ωB97M-V//r²SCAN+rVV10 run on W(CO)6 on Si(100)-(2×1) where every dimer carries one NH2 on one atom and one H on the other, the NH2 always on the same side of the row, coverage 0.85 per nm², intact (remark: not checked against measurements) finished: adsorption energy (negative if bound) = -0.54 eV
ωB97M-V//r²SCAN+rVV10 run on Ti(OiPr)4 adsorbed on hydroxylated monoclinic HfO2(-111), with 2.3 terminal OH, 2.3 bridging OH and 2.3 H2O per nm², coverage 0.57 per nm², intact (remark: not checked against measurements; a bond of the surface opens) finished: adsorption energy (negative if bound) = -2.70 eV
ωB97M-V//r²SCAN+rVV10 run on MeOH adsorbed on a free monolayer of MoS2, with one top S in 16 missing, coverage 0.72 per nm², intact (remark: not checked against measurements) finished: adsorption energy (negative if bound) = -0.33 eV
optB88-vdW//rev-vdW-DF2 run on Si-precovered Ru(0001) slab (12.6 Si atoms/nm²) with adsorbed Ru(acac)3, 1.59 nm² cell, acac: acetylacetonate (remark: the same calculation in rev-vdW-DF2 missed its lab check on clean surfaces; the surface itself rearranges; an adsorbed state may be short-lived; the layer has a lower arrangement that the search missed; the search may have missed a lower arrangement of the layer) finished: adsorption energy (negative if bound) = -1.13 eV
r²SCAN+rVV10 run on BH3 on the bare molybdenum (110) surface, coverage 0.89 per nm², intact (remark: this method missed its lab check; counts from the monomer, though the vapour can be largely dimers) finished: adsorption energy (negative if bound) = -3.18 eV
r²SCAN+rVV10 run on SiH3(NMe2) adsorbed on Si0.5Ge0.5(100)-(2×1), with one Cl on each dimer atom, coverage 0.82 per nm², intact (remark: not checked against measurements; one random arrangement of the alloy) finished: adsorption energy (negative if bound) = -0.33 eV
RPBE-D3//r²SCAN+rVV10 run on CoCp2 adsorbed on hydroxylated α-Al2O3(0001), with 15.3 bridging OH per nm², coverage 0.73 per nm², intact (remark: not checked against measurements) finished: adsorption energy (negative if bound) = -0.79 eV
HSE06-D3//r²SCAN+rVV10 run on Zr(NEtMe)4 adsorbed on amorphous SiO2 with 4.1 Si-CH3 per nm², coverage 0.69 per nm², intact (remark: not checked against measurements; one small patch, and a learned potential made the glass) finished: adsorption energy (negative if bound) = -1.03 eV
r²SCAN+rVV10//rev-vdW-DF2 run on NH3 adsorbed on Si-terminated MnP-type RhSi(011) (axes b < a < c) (remark: the same calculation in rev-vdW-DF2 missed its lab check) finished: adsorption energy (negative if bound) = -1.31 eV
optB88-vdW//rev-vdW-DF2 run on SiCl4* on Si-terminated C54-TiSi2(111) (remark: the same calculation in rev-vdW-DF2 missed its lab check) finished: adsorption energy (negative if bound) = -0.49 eV, formation energy (against HCl(g), SiH4(g) and H2(g)) = -3.75 eV
RPBE//rev-vdW-DF2 run on cyclo[CH2CH2CH2CHCH](ads) on NiAl(110), Al/Ni-terminated (remark: the same calculation in rev-vdW-DF2 missed its lab check) finished: adsorption energy (negative if bound) = 0.21 eV, formation energy (against CH4(g) and H2(g)) = 5.58 eV
r²SCAN+rVV10//rev-vdW-DF2 run on Al(Me-amd)(C2H5)2 adsorbed on Al/Rh-terminated RhAl(110), Me-amd: N,N'-dimethylacetamidinate (remark: the same calculation in rev-vdW-DF2 missed its lab check) finished: adsorption energy (negative if bound) = -2.04 eV, formation energy (against Al(s), CH4(g), NH3(g) and H2(g)) = 4.97 eV
rev-vdW-DF2//r²SCAN+rVV10 run on EtSH adsorbed on fluorinated monoclinic ZrO2(-111), with 18.0 F per nm², coverage 0.75 per nm², intact (remark: not checked against measurements; the surface is metastable, as it has a lower form; a bond of the surface opens) finished: adsorption energy (negative if bound) = -0.79 eV
ωB97M-V//r²SCAN+rVV10 run on dicobalt hexacarbonyl tert-butylacetylene adsorbed on β-Si3N4(0001) with 6.0 F and 6.0 NH per nm², coverage 0.67 per nm², intact (remark: not checked against measurements) finished: adsorption energy (negative if bound) = -0.95 eV
r²SCAN+rVV10//rev-vdW-DF2 run on CF2O on Cu(111) (remark: the same calculation in rev-vdW-DF2 missed its lab check) finished: adsorption energy (negative if bound) = -0.25 eV, formation energy (against H2O(g), CH4(g), HF(g) and H2(g)) = 2.75 eV
r²SCAN+rVV10 run on acetylacetone (enol) adsorbed on bare cubic TaN(100), distorted, coverage 0.65 per nm², intact (remark: this method missed its lab check; the thin slab distorts; the surface is metastable, as it has a lower form; at best metastable, as a reacted form is lower in r2SCAN+rVV10) finished: adsorption energy (negative if bound) = -3.41 eV